Calculated properties

Ge₃Si (P4̄m2), under +3% shear between [100] and [001]; GGA-PBEsol (remark: doubtful: the gap is so narrow that the bands may be crossed or inverted); computed band gap 0.04 eV